Calculated properties

formula	symmetry	case	theory	remark	result
an adatom of Cr on free-standing monolayer InSe	-	-	DFT-HSE06	such sites, shapes and spins missed their lab check	height of the Cr atom above the sheet's outer atomic plane (charge +1) 1.33 Å; Bader charge of the Cr atom (charge +1) 0.78 e; net spin moment (charge 0) 4 μB; distance from the Cr atom to its nearest neighbour, Se (charge 0) 2.46 Å; height of the Cr atom above the sheet's outer atomic plane (charge 0) 0.56 Å; Bader charge of the Cr atom (charge 0) 0.79 e
Mo/Ru interface with (001)_bcc ∥ (10-10)_hcp	-	from bottom to top, interface supercell of 7:6 surface cells, strain no more than 1.5%, close-packed rows 11° off those of the crystal before	DFT-r2SCAN	an idealized interface; the two crystals' first layers interlock; a lower structure may exist	interlayer spacing (between the lower Mo and the upper Ru) 0.20 Å
O vacancy with 2 N in place of 2 O beside it near the interface of amorphous Al2O3 on amorphous InGaZnO4	-	1.2 Å into the a-Al2O3 from interface 1	TASK	one site in one model; one charge is only metastable; the glass itself may hold the carrier; includes a wider rearrangement of the stack; an unsure charge correction; the same calculation in HSE06 missed its lab check	transition level above valence band of amorphous InGaZnO4 (+5/+4) -0.03 eV
tetragonal (P42/nmc) Hf0.5Zr0.5O2 with Y on 6.25% of the cation sites and Ta on 6.25% of the cation sites	-	clamped to the polar phase's (001) plane at 0% biaxial strain, in its own lowest orientation, one quasi-random Hf14Zr14Y2Ta2O64 cell	DFT-PBEsol	the same calculation in r2SCAN+rVV10 missed its lab check	energy relative to the polar Pca21 film 41.7 meV per formula unit
non-crystalline In–Ga–Zn oxide with [In]:[Ga]:[Zn] = 3:2:1	-	Ga atom (bonded to 6 O at 1.88 to 2.25 Å), quenched structure 5, no defects	HSE06 on r2SCAN geometries	such values missed their lab check; a learned potential made the glass	quadrupole coupling C_Q of ⁷¹Ga -15.1 MHz
Ti substituting for Al at the RuAl(110)/Ta-terminated WC-type TaN(0001) coincidence interface	-	substitution at the most compressed Al site, coverage one solute per 1.51 nm², 6 and 10 surface cells matched, relative rotation 24.7°, TaN strained 1.6% and -0.5%	DFT-r2SCAN	not checked against measurements; an idealized interface, with no sites tried inside the TaN	segregation energy from a substitutional site in bulk RuAl (negative if bound) 0.13 eV
aluminum nitride (AlN)	-	defect pair of a germanium-on-aluminum substitution and an interstitial hydrogen atom, charge +1, spin 1/2, about Cs symmetry, nucleus: Al with 4 N at 1.88 to 1.96 Å and 1 H at 1.99 Å, 1.99 Å from the atom with the most spin, mean of 2 alike	PBEsol on HSE06 geometries	this charge is never the stable one; the isotropic part lacks core polarization	isotropic ²⁷Al hyperfine coupling a -1.42 MHz; axial ²⁷Al hyperfine coupling b (A∥ = a + 2b) 1.45 MHz
vanadium aluminum carbide (V2AlC)	P6_3/mmc	MAX phase, relaxed shear along [1-100] on (0001)	DFT-PBEsol	the same calculation in r2SCAN missed its lab check	ideal shear strength (first peak of the true stress) 13.9 GPa
HfO2/SiO2 (La-doped) on Si(001)	-	O atom (bonded to 2 Si at 1.64 Å with an angle of 142°; 2.1 Å from the defect's centre; at the Si/SiO2 interface at the channel's lower face) at a Si dangling bond (backed by two Si and one O) with added Cl (charge 0; 0.4 Å into the amorphous SiO2 from the Si/SiO2 interface at the channel's lower face) in a stack	HSE06 ΔSCF	atoms' shifts narrowly missed their lab check; one small model of the interface	core-level O 1s binding-energy shift (relative to the mean line inside the amorphous SiO2 on the channel's upper face without the defect) -1.18 eV
otherwise clean GaN(10-10) surface	-	reaction GaCl3(g) + NH2* → NH(GaCl2)* + HCl(g) (exchange with a surface group; the two bonds swap partners) at a surface Ga atom, neighbouring N site occupied by H, cell area 1.32 nm²	rev-vdW-DF2//r2SCAN+rVV10	not checked against measurements; other bonds change too	reaction energy (from the separated reactants to the separated products) -0.75 eV
individual Fe atom on an uncovered MgO(100) substrate	-	-	r2SCAN+rVV10	this method missed its lab check on metal adatoms	adsorption energy from the free atom (negative if bound) -1.708 eV
the aqueous cleavage of the Si-O bond of Si(OH)3-OSi(OSiH3)3 (a cluster model of SiO2) by water (helped by H3PO4)	-	3 further explicit waters, etchant at 1 mol/L, associative path	LC-ωPBE-D3(BJ)/SMD//B3LYP-D4	this method missed its lab check; the change with temperature is unreliable	log10 of the Eyring rate per bond in s⁻¹ (80 °C, 1 mol/L of etchant) 1.5; log10 of the Eyring rate per bond in s⁻¹ (160 °C, 1 mol/L of etchant) 1.5
bare monoclinic ZrO2(001)	-	etch step *OH + *OH → *O + H2O(g) (H2O forming from OH and a neighbouring OH; once the site has reacted with 2 HF), 1.07 nm² cell	RPBE//r2SCAN+rVV10	not checked against measurements; the initial surface may have a lower form; the surface is metastable, as it has a lower form	reaction energy (to the separated products) 1.54 eV; reaction energy (to the adsorbed products, before desorption) 0.70 eV
h-boron nitride	-	defect pair of a boron-on-nitrogen antisite and a boron-on-nitrogen antisite, at the measured lattice, charge -1, spin 1/2, about Cs symmetry, nucleus: B with 1 N at 1.38 Å and 2 B at 1.56 Å, 1.56 Å from the atom with the most spin	DFT-HSE06	in a test radical the isotropic part was over 25% off the all-electron value	principal ¹¹B hyperfine value (smallest in size) -0.35 MHz; principal ¹¹B hyperfine value (middle in size) -15.3 MHz; principal ¹¹B hyperfine value (largest in size) -24.9 MHz; core-polarization part of the isotropic ¹¹B hyperfine coupling -3.44 MHz
amorphous In-Ga-Zn oxide (In:Ga:Zn = 1:4:1)	-	O atom (bonded to 1 In, 1 Ga and 1 Zn; 3.28 Å from the defect) at an O vacancy holding one H (charge -1; as H on metal; the missing O was bonded to 1 In, 1 Ga and 1 Zn; nearest metals Ga at 1.5 Å, In at 1.8 Å, Zn at 2.3 Å, In at 3.4 Å and Ga at 3.6 Å)	HSE06 on r2SCAN geometries	such values missed their lab check; a learned potential made the glass; metals trap two of the electrons, and in HSE06 such forms are almost never as stable as charge +1	quadrupole coupling C_Q of ¹⁷O 4.81 MHz
solid Na(C10H20O5)(hfac) (C10H20O5 has SMILES C1COCCOCCOCCOCCO1)	-	molecular crystal, P-1, Z = 2 (primitive cell), ordered model of the disordered structure	rev-vdW-DF2	-	mean Na-O bond length 2.471 Å; shortest intermolecular H-H contact 2.08 Å; shortest intermolecular F-H contact 2.42 Å; shortest intermolecular O-H contact 2.51 Å; shortest intermolecular Na-F contact 3.54 Å
indium gallium oxide (amorphous, 1 In per 1 Ga)	-	O atom (bonded to 2 In and 1 Ga; 3.65 Å from the defect) at interstitial H (charge +1; as a hydroxyl; nearest metals Ga at 2.3 Å, Ga at 2.4 Å, Ga at 2.7 Å, Ga at 2.8 Å and In at 2.9 Å)	HSE06 on r2SCAN geometries	such values missed their lab check; a learned potential made the glass	quadrupole coupling C_Q of ¹⁷O 3.98 MHz
transition state 3 of the InF2(H2O)-OIn(OH)2(H2O) + HF2⁻ reaction in water (In–O scission pathway, cluster model of In2O3)	-	3 further explicit waters, etchant at 1 mol/L, a path on which the metal first binds the new group; at this point: 2 H transfers	B3LYP-D4/C-PCM	-	In-O distance (bond to the leaving group) 2.268 Å; magnitude of the imaginary frequency 904 cm-1
reaction [Si(OH)3–OB(OH)3]⁻(aq) + H2F3⁻(aq) (Si–O cleavage, borosilicate glass cluster model)	-	3 additional explicit water molecules, 1 M etchant, associative mechanism	PBE0-D3(BJ)/SMD//B3LYP-D4	this method missed its lab check; continuum solvation is poor at so high a charge	Gibbs energy barrier at 25 °C (largest rise from the reactants or any minimum reached first) 53.3 kJ/mol; log10 of the Eyring rate per bond in s⁻¹ (25 °C, 1 mol/L of etchant) 3.5
amorphous In-Ga-Zn oxide (In:Ga:Zn = 1:3:6)	-	O atom (neighbours Ga at 1.82 Å (which has 4 O), Ga at 1.95 Å (5 O), In at 2.12 Å (6 O)), defect-free, quenched sample 6, 1 eV broadening, energy scale calibrated to ZnO's measured peak	r2SCAN with half a core hole	not checked against measurements; a learned potential made the glass	peak cross-section of the O K-edge absorption (1st of 3 peaks) 1.11 Mb; peak cross-section of the O K-edge absorption (2nd of 3 peaks) 1.12 Mb; peak cross-section of the O K-edge absorption (3rd of 3 peaks) 0.54 Mb
Sn(CH3)I3 + HI → SnI4 + CH4 (gas-phase protonolysis)	-	-	PW6B95-D3(BJ)//ωB97X-D3(BJ)	the same calculation in ωB97M-V missed its lab check on activation energies	activation enthalpy at 298 K (from separated reactants, singlet path) 133.1 kJ/mol
amorphous Ga2O3	-	Ga atom (bonded to 4 O; to 5 O without the defect; 2.51 Å from the defect) at an O vacancy (charge 0; the missing O was bonded to 3 Ga; nearest metals Ga at 1.4 Å, Ga at 1.7 Å, Ga at 2.5 Å, Ga at 3.3 Å and Ga at 3.4 Å)	LAK on r2SCAN geometries	such values missed their lab check; a learned potential made the glass	quadrupole coupling C_Q of ⁷¹Ga 14.5 MHz
bare cubic TaN(100), distorted	-	surface N atom (bonded to 5 Ta, and to Mo of the adsorbate; 0.6 Å below the adsorbate-free surface's top heavy atom) beside the adsorbed product of the step MoO2Cl2 → MoO2Cl* + Cl*, coverage 0.65 per nm²	RPBE ΔSCF on r2SCAN+rVV10 geometries	its lab check passed, but had no case like this; the thin slab distorts; the surface is metastable, as it has a lower form; the program warned about the relaxation's electronic state; the slab is probably too thin, so it may be 0.4 eV off; the product may have lower forms	core-level N 1s binding energy (from the Fermi level, calibrated to one measured line) 397.56 eV; core-level N 1s binding-energy shift (relative to the substrate's own line) -0.89 eV
the reaction SiH2Cl2* → SiHCl2* + H* on Si-terminated Mo3Si(110) precovered with 14.8 F per nm²	-	1.35 nm² cell	r2SCAN+rVV10//rev-vdW-DF2	the same calculation in rev-vdW-DF2 missed its lab check on clean surfaces' barriers; the layer has a lower arrangement that the search missed; the surface itself rearranges; counts from the reactant's rearranged layer; may include a further rebuilding of the surface; it binds differently on the clean surface	energy of the transition state less that on the clean surface, both relative to the gas 2.47 eV